DFT results

* Sb6S4Se2Te3 in Cm, sheet, 2 layers: r2SCAN+D3(BJ) electron effective mass 0.14 electron masses